Calculated properties

Calculations on substitutional Zn complexed with Fe at an interstitial site in diamond cubic elemental silicon (charge -1, spin 3/2, about C3v symmetry, nucleus: Si with 4 Si at 2.34 to 2.39 Å and 1 Fe at 2.46 Å, 2.46 Å from the atom with the most spin, mean of 3 alike) with PBEsol on HSE06 geometries (remark: the isotropic part lacks core polarization) yield an isotropic ²⁹Si hyperfine parameter A_iso of 2.11 MHz and a silicon-29 dipolar hyperfine coupling constant (A∥ − A_iso)/2 of 1.44 MHz. Calculations on a C monovacancy complexed with a C monovacancy in 4H-carborundum (4H polytype, charge -1, spin 1/2, on the quasi-cubic site of C and the quasi-cubic site of C, about C1 symmetry, nucleus: Si with 4 C at 1.88 to 1.89 Å, 3.05 Å from the atom with the most spin) with PBEsol on HSE06 geometries (remark: the isotropic part lacks core polarization) yield an isotropic ²⁹Si hyperfine parameter A_iso of -24.9 MHz and a silicon-29 dipolar hyperfine coupling constant (A∥ − A_iso)/2 of -2.11 MHz. Calculations on B incorporated on the Si sublattice in α-quartz silicon(IV) oxide (P3221) (charge +1, spin 1, about C2 symmetry, nucleus: Si with 4 O at 1.59 to 1.69 Å, 1.69 Å from the atom with the most spin, mean of 2 alike) with HSE06 hybrid DFT (remark: a lower, rearranged state exists; HSE06, which gave the structure, may spread the hole too far; the isotropic part lacks core polarization) yield an isotropic ²⁹Si hyperfine parameter A_iso of 10.8 MHz and a silicon-29 dipolar hyperfine coupling constant (A∥ − A_iso)/2 of -0.41 MHz. Calculations on C incorporated on the Si sublattice complexed with C incorporated on the Si sublattice in β-trisilicon tetranitride (P63/m) (charge +1, spin 1/2, about Cs symmetry, nucleus: Si with 4 N at 1.71 to 1.77 Å, 3.95 Å from the atom with the most spin, mean of 2 alike) with PBEsol on HSE06 geometries (remark: the isotropic part lacks core polarization) yield an isotropic ²⁹Si hyperfine parameter A_iso of -3.05 MHz and a silicon-29 dipolar hyperfine coupling constant (A∥ − A_iso)/2 of -0.71 MHz. Calculations on a vacancy of N next to interstitial H in Si2N2O (Cmc21) (charge -1, spin 1/2, about C1 symmetry, nucleus: Si with 1 H at 1.54 Å, 1 O at 1.66 Å and 2 N at 1.78 to 1.81 Å, with the most spin) with r2SCAN on HSE06 geometries (remark: this charge is never the stable one; the isotropic part lacks core polarization) yield an isotropic ²⁹Si hyperfine parameter A_iso of -351 MHz and a silicon-29 dipolar hyperfine coupling constant (A∥ − A_iso)/2 of -24.9 MHz.